Calculated properties

With optB86b-vdW, we obtain for bilayer GaSe-type In2SSe, AbbA CbbC stacking, top layer flipped relative to the bottom one so that S faces S, top layer S-In-In-Se from the bottom (stacking written from the bottom layer up, anion sites capitalized) (remark: not checked against measurements) an interlayer shear mode of rigid layers of 16.1 1/cm and a layer-breathing phonon frequency with the layers treated as rigid of 23.8 1/cm.